Calculated properties

With DFT-PBEsol, we obtain for Cs₄MgAs₂ (space group R3̄m, No. 166) a C44 of 3.20 GPa, a polycrystalline Poisson's ratio ν (Hill average) of 0.315, a polycrystalline P-wave velocity of 2.291 km s⁻¹, an aggregate shear-wave velocity VS of 1.190 km s⁻¹ and a Debye temperature from elastic constants of 110.0 K.